Computed values

According to r2SCAN+rVV10, a full inhibitor layer of butyl(dimethylamino)dimethylsilane (bound by SiMe2(nBu)(NMe2) → SiC8H20N* + ½ H2) on pristine (100) surface of TiN (1.78 nm² supercell, coverage of 1.7 molecules/nm²) (remark: this layer may not form) has a mean length of the C-Ti bonds to the surface of 2.22 Å, a mean length of the N-Ti bonds to the surface of 2.45 Å, a mean Bader charge of a molecule's largest adsorbed fragment of -0.63 e and a change in the cell's dipole moment from the uninhibited surface (positive if its positive end points outward) of 0.12 e Å.